Q: What does r²SCAN give for an O atom (bonded to 1 In, 2 Ga and 1 Zn; 3.07 Å from the defect) at interstitial H (charge -1; as H on metal; nearest metals Zn at 1.7 Å, In at 1.8 Å, Ga at 2.9 Å, Zn at 3.0 Å and In at 3.2 Å) in amorphous InGaZnO4 (a-InGaZnO4) (remark: not checked against measurements; a learned potential made the glass; usually not the lowest form at this charge; includes a lasting rearrangement of the glass; without the cell's charged background, about 0.2 eV higher per unit of positive charge; with the core hole its sign may differ)?
A: The initial-state ΔBE(O 1s) vs. the O mean in the defect-free film is 0.69 eV and the initial-state contribution to the O 1s binding energy shift, referenced to the same atom with no defect present is 0.03 eV.

Q: What does harmonic transition-state theory on RPBE//rev-vdW-DF2 give for the reaction Rh(EtCp)(cod)* → Rh(cyclo[C(CHCH3)CHCHCHCH])(cod)* + H* on Rh(111) precovered with 1.3 (EtCp) per nm² (1.57 nm² cell, cod: 1,5-cyclooctadiene) (remark: may be too fast, as any rise to the separated fragments isn't counted; the reactant is unbound in this method, so this means little)?
A: The log10 of the forward rate coefficient in s⁻¹ at 200 °C is 1.3, the log10 of the forward rate coefficient in s⁻¹ at 300 °C is 3.3 and the log10 of the forward rate coefficient in s⁻¹ at 400 °C is 4.8.

Q: What does r2SCAN+rVV10 give for interstitial arsenic (As_i) in zinc blende gallium antimonide (#216)?
A: The Bader charge on As for defect charge state q = +1 is -0.45 e and the Bader charge on As for defect charge state q = -1 is -0.68 e.

Q: What does PBEsol ΔSCF on HSE06+D3(BJ) geometries give for an O atom (bonded to 2 Al at 1.69 to 1.74 Å with an angle of 143°; 2.0 Å into the amorphous Al2O3 from the interface) in a stack of amorphous Al2O3 on SnO(001) (remark: atoms' shifts narrowly missed their lab check; one small model of the interface; includes this model's interface dipole)?
A: The oxygen 1s binding energy minus its average over the interior of the SnO is -0.02 eV, the initial-state shift ΔE_B of the O 1s level relative to its mean in the interior of the SnO is -1.60 eV and the O 1s final-state shift vs. the mean BE inside the SnO layer is 1.58 eV.

Task: estimate the RPBE//rev-vdW-DF2 result for CH3OH on Al/Ir-terminated IrAl(110) (remark: the same calculation in rev-vdW-DF2 missed its lab check).
Answer: binding energy to the surface (negative if bound) -0.25 eV and formation energy relative to CH4(g), H2O(g) and H2(g) 1.03 eV

Task: estimate the HSE result for an Al atom (bonded to 4 O at 1.74 to 1.79 Å; 4.9 Å into the amorphous Al2O3 from the interface) in a stack of Al2O3/Ge(001) (remark: one small model of the interface).
Answer: ground-state intrinsic atomic orbital (IAO) charge on the aluminum atom 1.39 e

Task: estimate the r2SCAN on r2SCAN+rVV10 geometries result for one HF molecule in sp²-bonded amorphous BN (at one cell's lowest site, centred 2.67 Å from the nearest atom of the undisturbed glass, closest contact H to N 1.68 Å) (remark: not checked against measurements; the glass is a bond-switching model; for the intact gas, which may also react with the glass).
Answer: solution energy (relative to the free gas, negative if bound) -0.44 eV

Task: estimate the ωB97M-V//ωB97X-D3(BJ) result for gaseous TiCl4(OH2) (name: aquatetrachlorotitanium).
Answer: Ti 3d component of the MO hosting the attached electron after geometry relaxation of the anion 76 %, Cl 3p component of the MO hosting the attached electron after geometry relaxation of the anion 16 %, proportion of the additional electron's orbital in the relaxed negative ion not described by the free atoms' occupied shells 8 % and r_rms of the extra electron's orbital in the relaxed anion 1.3 angstrom

Task: estimate the HSE result for LaNi4Si (#65) (r2SCAN structure, axes c < a < b).
Answer: ⟨v_F⟩ 4.89 ×10⁵ m/s

Q: What does r2SCAN+rVV10 give for AlEt3 adsorbed on hydroxylated monoclinic HfO2(-111), with 2.3 terminal OH and 2.3 bridging OH per nm² (coverage 0.76 per nm², intact) (remark: not checked against measurements; counts from the monomer, though the vapour can be largely dimers; a bond of the surface opens)?
A: The ΔE_ads (negative means binding) is -2.25 eV.

Q: What does optB86b-vdW give for an antiparallel bilayer of GaSe midway between AbbA BaaB and AbbA CbbC stacking (sites lettered from the bottom, anions in capitals) (remark: not checked against measurements; sensitive to the choice of valence shells)?
A: The energy relative to AbbA BaaB stacking is 13.08 meV per unit cell and the vertical separation between the closest atomic planes of neighboring layers is 3.333 angstrom.

Task: estimate the RPBE//r2SCAN+rVV10 result for the reaction O-HfCl3* + HCOOH → O-HfCl2(O2CH)* + HCl (co-reactant's ligand exchange; following O-H* + HfCl4 → O-HfCl3* + HCl; the grafted Hf is bonded to one O and one OH of the surface) on α-cristobalite SiO2(101) with single silanols (one OH per surface Si) at 4.9 per nm² (1.63 nm² cell) (remark: not checked against measurements).
Answer: pre-reaction adsorption energy, negative when bound -0.32 eV, E_rxn (separated products vs. separated reactants) 0.18 eV, reaction energy from separated reactants to separated products, best site found 0.08 eV, E(adsorbed products) − E(separated reactants), before desorption 0.26 eV and ΔE_des of the gaseous product -0.08 eV